{"compound": "cubic SiCl4", "space_group": "#217", "system": "under an applied pressure of 0.5 GPa", "method": "HSE06+D3", "cell volume per atom [Å³/atom]": 33}
{"compound": "trigonal PtTaSSe3", "space_group": "#156", "method": "DFT (LDA)", "DOS near E_F (about ±0.2 eV) [states/eV per atom]": 0.408}